Simulation summary

When Cr₂V (space group Fd-3m, No. 227) is calculated with vdW-DF3-opt1, the density of states N(E) averaged over approximately E_F ± 0.4 eV is 1.243 states/eV per atom. We ran r²SCAN on WMoVSi₃C₆ (space group P3m1, No. 156) (1/1 SL) and found that its density of states N(E) averaged over approximately E_F ± 0.4 eV is 0.407 states/eV per atom. We ran LDA on Au₄PdSr (space group P-6m2, No. 187) and found that its density of states N(E) averaged over approximately E_F ± 0.4 eV is 0.278 states/eV per atom. We ran LDA on InAuPd₃ (space group C2/c, No. 15) and found that its density of states N(E) averaged over approximately E_F ± 0.4 eV is 0.425 states/eV per atom. We ran r²SCAN on rock-salt tantalum(IV) carbide and found that its density of states N(E) averaged over approximately E_F ± 0.4 eV is 0.301 states/eV per atom, its Voigt–Reuss–Hill shear modulus is 231.5 GPa, its VRH-averaged elastic modulus E is 566.4 GPa, its second-order elastic constant C11 is 745.5 GPa, its second-order elastic constant C12 is 138.8 GPa and its second-order elastic constant C44 is 193.0 GPa. In the lab, it shows a shear modulus of 220 GPa (B1, 300 K), a Young's modulus of 550 GPa, a C11 of 595 GPa (B1, single crystal, ultrasonics), a C12 of 150 GPa (B1, single crystal, neutron data) and a C44 of 190 GPa (B1, single crystal, neutron data). We ran LDA on Co₄Ir (space group C2/m, No. 12) and found that its density of states N(E) averaged over approximately E_F ± 0.4 eV is 1.562 states/eV per atom, its near-E_F spin polarization is -11.86 % and its max. atomic spin moment m_s is 1.319 μ_B. We ran HSE06 on InHf₂Mg (space group P4/mmm, No. 123) and found that its density of states N(E) averaged over approximately E_F ± 0.4 eV is 0.654 states/eV per atom. When Sc₆SiGeS₄ (space group Pmmn, No. 59) (2/2 SL) is calculated with GGA-PBEsol, the density of states N(E) averaged over approximately E_F ± 0.4 eV is 0.328 states/eV per atom. We ran r²SCAN on Zn₂Ru₂Cr (space group I4/mmm, No. 139) and found that its density of states N(E) averaged over approximately E_F ± 0.4 eV is 0.710 states/eV per atom. We ran BLYP on AuCuLaGe₂ (space group I-4m2, No. 119) and found that its density of states N(E) averaged over approximately E_F ± 0.4 eV is 0.275 states/eV per atom. When Al₅Ru₆Ge (space group Cmmm, No. 65) is calculated with r²SCAN, the density of states N(E) averaged over approximately E_F ± 0.4 eV is 0.649 states/eV per atom. We ran HSE06 on B2 RhAl (space group Pm-3m) and found that its density of states N(E) averaged over approximately E_F ± 0.4 eV is 0.208 states/eV per atom. When Pt₂TiZrSi₄ (space group Amm2, No. 38) (1/1 SL) is calculated with HSE06, the density of states N(E) averaged over approximately E_F ± 0.4 eV is 0.212 states/eV per atom. When Y6Ru4ZnCd (space group P4/mmm) (1 + 1 superlattice) is calculated with SCAN (remark: doubtful: differences from other cells or methods may come from unequal k-meshes, smearings or other settings), the density of states N(E) averaged over approximately E_F ± 0.4 eV is 0.601 states/eV per atom. When GaAlFe₂Co₄ (space group P4/mmm, No. 123) (1/1 SL) is calculated with HSE06, the density of states N(E) averaged over approximately E_F ± 0.4 eV is 0.453 states/eV per atom, the near-E_F spin polarization is -40.99 % and the max. atomic spin moment m_s is 3.150 μ_B. We ran HISS on TaHfTi₂C₂N₂ (space group Cm, No. 8) (1/1 SL) and found that its density of states N(E) averaged over approximately E_F ± 0.4 eV is 0.274 states/eV per atom.